{"formula": "niobium hemicarbide", "sg": "P-3m1, #164", "case": "dilute Mg dopant", "xc": "r²SCAN", "heat of solution of Mg on Nb's site [eV]": 1.65, "heat of solution of Mg on Nb's site at saturation [eV]": 1.65, "change of volume by one atom of Mg on Nb's site [Å³]": 0.5}